Simulation summary

compound, symmetry, case, functional, remark, result
wurtzite gallium mononitride, "P6_3mc, hexagonal", "beryllium–beryllium defect pair (Be_{Ga}–Be_{Ga}), charge -1, Cs symmetry, local vibrational mode: the 6th highest of 9, in a phonon gap", r2SCAN meta-GGA, -, share of the mode's kinetic energy (on the defect's Be with the longer distance to its nearest N) 0.29; share of the mode's kinetic energy (on an N 1.77 Å from the defect's Be) 0.15; share of the mode's kinetic energy (on an N 1.84 Å from the defect's Be) 0.12; share of the mode's kinetic energy (on an N 1.80 Å from the defect's Be) 0.11; share of the mode's kinetic energy (on an N 1.81 Å from the defect's Be) 0.10; angle of the motion from the c axis (for the defect's Be with the longer distance to its nearest N) 47 degrees
hexagonal lanthanum sesquioxide, "P-3m1, trigonal", "silicon–hydrogen defect pair (Si_{La}–H_{i}), charge 0, Cs symmetry, local vibrational mode: the 4th highest of 7", r2SCAN meta-GGA, -, "share of the mode's kinetic energy (on the defect's Si) 0.47; share of the mode's kinetic energy (on an O 1.65 Å from the defect's Si, the higher in share of 2 such) 0.26; share of the mode's kinetic energy (on an O 1.65 Å from the defect's Si, the lower in share of 2 such) 0.25; angle of the motion from the c axis (for the defect's Si) 90 degrees"
wurtzite aluminium nitride, -, "carbon–vacancy defect pair (C_{N}–V_{N}), charge +1, Cs symmetry, local vibrational mode: the only one, mainly a stretch of Al-C", r2SCAN meta-GGA, may lie within the host's longitudinal optical band, "share of the mode's kinetic energy (on the defect's C) 0.70; share of the mode's kinetic energy (on an Al 1.85 Å from the defect's C) 0.13; share of the mode's kinetic energy (on an Al 1.90 Å from the defect's C, the higher in share of 2 such) 0.03; share of the mode's kinetic energy (on an Al 1.90 Å from the defect's C, the lower in share of 2 such) 0.02; angle of the motion from the c axis (for the defect's C) 80 degrees"
wurtzite zinc monoxide, -, "silver–aluminum defect pair (Ag_{Zn}–Al_{Zn}), charge +1, C1 symmetry, local vibrational mode: the 2nd highest of 8, mainly a stretch of O-Al", r2SCAN meta-GGA, -, "share of the mode's kinetic energy (on an O 1.79 Å from the defect's Al) 0.45; share of the mode's kinetic energy (on the defect's Al) 0.38; share of the mode's kinetic energy (on an O 1.80 Å from the defect's Al, the higher in share of 2 such) 0.09; share of the mode's kinetic energy (on an O 1.80 Å from the defect's Al, the lower in share of 2 such) 0.03; angle of the motion from the c axis (for the defect's Al) 71 degrees"